Ge-site-doped SiGe (F-43m) with 7.3×10²⁰ Mn atoms per cm³ (3.12% of that sublattice), ordered alloy, periodic array of neutral dopants, at the undoped r2SCAN lattice, no spin-orbit coupling / LAK on r2SCAN geometries (remark: not checked against measurements; its carriers are neither clearly free nor bound) / supercell magnetic moment per dopant atom 3 Bohr magnetons / Mn magnetic moment 3.57 Bohr magnetons / magnetic moment on the neighbours of Mn -0.35 Bohr magnetons
gas-phase ligand-exchange reaction HfH2F2 + SiH4 → HfH3F + SiH3F / transition-state theory with Eckart tunneling on PW6B95-D3(BJ)//ωB97X-D3(BJ) (remark: not checked against measurements) / log10 k at 100 °C (high-pressure limit, k in cm³ molecule⁻¹ s⁻¹) -26.9 / log10 k at 200 °C (high-pressure limit, k in cm³ molecule⁻¹ s⁻¹) -24.0 / log10 k at 300 °C (high-pressure limit, k in cm³ molecule⁻¹ s⁻¹) -22.1 / log10 k at 400 °C (high-pressure limit, k in cm³ molecule⁻¹ s⁻¹) -20.7
monoclinic HfO2 in P21/c, complex formed by O-site C and Hf-site Sn, charge -1, spin 1/2, on the O site with 4 Hf at a mean 2.20 Å, about C1 symmetry, nucleus: O with 3 Hf at 2.08 to 2.26 Å and 1 Sn at 2.34 Å, 2.71 Å from the atom with the most spin / DD-PBE0 on HSE06 geometries (remark: this charge is never the stable one) / isotropic ¹⁷O HFCC -13.9 MHz / ¹⁷O dipolar hyperfine coupling T (A∥ = a_iso + 2T) -4.13 MHz / eQV_zz/h at the ¹⁷O nucleus -1.13 MHz / Voronoi atomic spin population ρ 0.026 electrons
polar o-phase (Pca21) Hf0.5Zr0.5O2 (111) layer between two grounded Rh (111) contacts, 6 cation planes thick, ordered alloy, fcc Rh strained to fit the film, abrupt single-domain model, polarization counted from cubic fluorite, with 1/2 O removed and 1/2 F added for each outermost cation at its top interface, at the bottom electrode / TASK on r2SCAN+rVV10 geometries (remark: the same calculation in r2SCAN+rVV10 missed its lab check; includes any change in the interface's bonding) / n-type SBH difference between polarization states (away from minus toward the electrode) -0.16 eV
gas-phase ligand exchange Ru(acac)2(CO)2 + Al(CH3)3 → Ru(acac)(CH3)(CO)2 + Al(acac)(CH3)2, acac: acetylacetonate / transition-state theory with Eckart tunneling on r2SCAN-D4//ωB97X-D3(BJ) (ωB97X-V for some structures) (remark: not checked against measurements) / log10 k at 100 °C (high-pressure limit, k in cm³ molecule⁻¹ s⁻¹) -19.8 / log10 k at 200 °C (high-pressure limit, k in cm³ molecule⁻¹ s⁻¹) -18.9 / log10 k at 300 °C (high-pressure limit, k in cm³ molecule⁻¹ s⁻¹) -18.3 / log10 k at 400 °C (high-pressure limit, k in cm³ molecule⁻¹ s⁻¹) -17.8
gaseous IrH(chd), name: (1,3-cyclohexadiene)hydridoiridium / binary-encounter-Bethe (BEB) theory on Hartree-Fock orbitals with an ωB97M-V threshold (remark: not checked against measurements) / total electron ionization cross section at 8 eV 0.0598 Å²
diamond cubic Si in Fd-3m, interstitial Mg, charge +1, spin 1/2, about Td symmetry, nucleus: Si with 4 Si at 2.34 to 2.44 Å and 1 Mg at 2.50 Å, 2.5 Å from the atom with the most spin, mean of 4 alike / r2SCAN on HSE06 geometries (remark: probably depends on the cell's size; sensitive to the k-mesh) / Voronoi atomic spin population ρ 0.015 electrons
gas-phase dissociative electron attachment e⁻ + GeMe(OMe)2 → GeMe(OMe) + OCH3⁻ / CCSD(T)//ωB97X-D3(BJ) (remark: not checked against measurements) / thermochemical threshold at 0 K 0.65 eV
the aqueous cleavage of the Si-N bond of Si(SiH3)3-NHSiH3 (a cluster model of silicon-rich nitride) by acid hydrolysis with H3O⁺, 3 further explicit waters, etchant at 1 mol/L, associative path / ωB97M-V/SMD//B3LYP-D4 (remark: this method missed its lab check) / G(reactant complex) − G(separated reactants) at 25 °C 23.8 kJ mol⁻¹ / ΔGIM relative to the sum of the isolated reactants (adduct intermediate, T = 25 °C) 31.0 kJ mol⁻¹ / relative Gibbs energy of the post-reaction complex (25 °C, separated reactants as zero) -17.4 kJ mol⁻¹
aqueous cleavage of the Si-O bond of SiF-O at a corner of the cube Si8O12, whose other corners bear H (a cluster model of SiO2) by HF2⁻, 3 further explicit waters, etchant at 1 mol/L, associative path / LC-ωPBE-D3(BJ)/SMD//B3LYP-D4 (remark: this method missed its lab check) / G(reactant complex) − G(separated reactants) at 25 °C 33.4 kJ mol⁻¹ / Gibbs energy of activation Δ‡G for TS1 measured from the isolated reactants (formation of the Si-F bond, 25 °C) 49.8 kJ mol⁻¹ / Gibbs energy change from the separated reactants to the first intermediate (adduct) at 25 °C 31.4 kJ mol⁻¹ / G_rel of the second TS (H transfer and Si–F bond formation, 25 °C, zero at the isolated reactants) 52.5 kJ mol⁻¹ / ΔG of the second intermediate vs. separated reactants (adduct, 25 °C) 40.7 kJ mol⁻¹ / Gibbs free energy of the third intermediate (adduct) relative to the separated reactants at 25 °C 27.0 kJ mol⁻¹
solid Ti(C11H19N2)3(C2H2N3) (C11H19N2 has SMILES CC(C)(C)c1cc(C(C)(C)C)[n-]n1, C2H2N3 has SMILES c1nc[n-]n1), molecular crystal, space group P21/c, 4 formula units per primitive cell / rev-vdW-DF2 / d_avg(Ti–N) 2.035 angstrom / nearest N–H distance between neighboring molecules 2.38 angstrom / shortest intermolecular d(H···H) 2.16 angstrom / nearest C–H distance between neighboring molecules 2.77 angstrom
In-Zn-O in the amorphous phase (In:Zn at. ratio 2:1), In atom (bonded to 5 O and 1 H; to 6 O without the defect; 1.95 Å from the defect) at an O vacancy holding one H (charge +1; as H on metal; the missing O was bonded to 3 In; nearest metals In at 2.1 Å, In at 2.2 Å, In at 2.5 Å, Zn at 3.1 Å and Zn at 3.1 Å) / DFT-r2SCAN (remark: not checked against measurements; a learned potential made the glass; without the cell's charged background, about 0.2 eV higher per unit of positive charge; with the core hole its sign may differ) / In 1s binding energy shift without final-state effects, relative to the In average in the defect-free film 0.76 eV / defect-induced initial-state shift in the In 1s binding energy of the same atom 0.45 eV